1. β-Si3N4, interstitial Zn (Zn_i), neutral: r2SCAN (remark: rough, as an atom is too loosely held to be harmonic) on-site spring constant k_min of zinc in the most compliant direction 0.7 eV/Å², on-site force constant of Zn along the intermediate principal axis 6.9 eV/Å², on-site IFC of Zn (stiffest axis) 6.9 eV/Å²